{"formula": "a-HfO₂ slab with 6.7 surface OH per nm²", "case": "reaction O-H* + HfCpCl3 → O-Hf(C5H5)Cl2* + HCl (HfCpCl3 = trichloro(cyclopentadienyl)hafnium) at a full inhibitor layer of butanethiol (bound by BuSH + OH* → C4H9S* + H2O; 3.3 per nm²), lateral cell area: 1.19 nm²", "xc": "rev-vdW-DF2//r2SCAN+rVV10", "remark": "not checked against measurements; one patch of a glass that a learned potential made", "reaction energy including product desorption, relative to the separated reactants [eV]": -0.17}
{"formula": "clean (110) facet of W", "case": "(cyclopentadienyl)tris(dimethylamido)hafnium adsorbed on a full inhibitor layer of 1-octanethiol (bound by OctSH → C8H17S* + ½ H2; 6.1 per nm²), lateral cell area: 1.48 nm²", "xc": "optB88-vdW//r2SCAN+rVV10", "remark": "not checked against measurements", "energy of molecular adsorption, with negative values meaning bound [eV]": -0.70}
{"formula": "amorphous SiO2 with 4.1 OH per nm²", "case": "reaction Si(OH)(OtBu)3 → C12H27O4Si* + H* (by O-H scission; Si(OH)(OtBu)3 = tris(tert-butoxy)(hydroxy)silane) at a full inhibitor layer of (dimethylamino)trimethylsilane (bound by SiMe3(NMe2) + H* → SiC3H9* + C2H7N; 2.8 per nm²), less one molecule per cell,, 1.45 nm² cell", "xc": "r2SCAN+rVV10", "remark": "one patch of a glass that a learned potential made; the slab has a lower form", "Bader charge of the reacting Si atom at the transition state [e]": 3.35, "Bader charge of the reacting H atom at the transition state [e]": 0.65}
{"formula": "clean (100)-oriented TiN surface", "case": "reaction Ru(EtCp)2 → C14H17Ru* + H* (by C-H scission, on the surface's metal atoms; Ru(EtCp)2 = bis(ethylcyclopentadienyl)ruthenium) at a full inhibitor layer of p-toluidine (bound by toluidine → C7H8N* + ½ H2; 5.6 per nm²), less one molecule per cell,, lateral cell area: 1.78 nm²", "xc": "r2SCAN+rVV10", "remark": "not checked against measurements; from a constrained structure, not a true saddle", "transition-state energy referenced to the reactants at infinite separation [eV]": 3.49, "E_a from the adsorbed state [eV]": 4.23, "inhibitor-induced shift in transition-state energy (inhibited minus uninhibited surface, each at its best site) [eV]": 3.17}
{"formula": "clean (10-10) facet of Ru", "case": "reaction Ru(EtCp)2 → C14H17Ru* + H* (by C-H scission; Ru(EtCp)2 = bis(ethylcyclopentadienyl)ruthenium) at a full inhibitor layer of aniline (bound by aniline → C6H6N* + ½ H2; 3.3 per nm²), lateral cell area: 0.92 nm²", "xc": "rev-vdW-DF2//r2SCAN+rVV10", "remark": "not checked against measurements; its electronic state is in doubt; r2SCAN+rVV10's magnetism here may be an artefact; the inhibitors move aside, over an unknown barrier", "transition-state energy referenced to the reactants at infinite separation [eV]": 1.34, "inhibitor-induced shift in transition-state energy (inhibited minus uninhibited surface, each at its best site) [eV]": 4.61, "final-state energy with products adsorbed, relative to reactants at infinite separation [eV]": 0.99}
{"formula": "clean (111) facet of Cu", "case": "bis(cyclopentadienyl)dimethylhafnium adsorbed on a full inhibitor layer of aniline (bound by aniline → C6H6N* + ½ H2; 5.4 per nm²), less one molecule per cell,, lateral cell area: 1.48 nm²", "xc": "r2SCAN+rVV10", "remark": "not checked against measurements", "energy of molecular adsorption, with negative values meaning bound [eV]": -0.56}
{"formula": "clean (110) facet of Mo", "case": "reaction [C4H9S]* + Mo(CO)6 → [C4H9S]Mo(CO)5* + CO at a full inhibitor layer of butanethiol (bound by BuSH → C4H9S* + ½ H2; 5.9 per nm²), lateral cell area: 1.54 nm²", "xc": "optB88-vdW//r2SCAN+rVV10", "remark": "not checked against measurements; a structure isn't fully relaxed; from a constrained structure, not a true saddle", "transition-state energy referenced to the reactants at infinite separation [eV]": 5.08, "E_a from the adsorbed state [eV]": 5.58}